Simulation summary

monoclinic HfO2 (P21/c), Ca_Hf center / DFT (r2SCAN) (remark: the host may rearrange around Ca_Hf(0)) / metastable ε(0/-) − Ev: 0.52 eV